Simulation summary

r2SCAN run on CuLi4NBrCl in Imm2, no. 44, (010) in-plane biaxial strain of -1% finished: longest distance from Li to its first shell of neighbours = 1.991 Å, strain normal to the (010) plane = 0.657 %
HSE06 run on AlInLi2SeS3 in P1, no. 1 finished: longest distance from Li to its first shell of neighbours = 2.560 Å
r2SCAN run on Li2O in Pnma, no. 62, (001) in-plane biaxial strain of +1.2% finished: longest distance from Li to its first shell of neighbours = 2.104 Å, strain normal to the (001) plane = -0.596 %